| formula | system | functional | remark | segregation energy relative to the middle of the film (negative = favorable) [eV per Y] |
|---|---|---|---|---|
| vacuum-separated HfO2 (101) slab containing 6 cation planes and constructed from the tetragonal structure (space group P42/nmc) | indexed on a 3.6 × 3.6 × 5.2 Å cell, bare, doped with 1 Y for Hf and 1 interstitial H per 45 Å² cell, dopants in the second cation layer | PBEsol on r2SCAN+rVV10 geometries | the same calculation in r2SCAN+rVV10 missed its lab check; the doped film is only metastable; the doped film is only metastable with the dopants in the middle | -0.646 |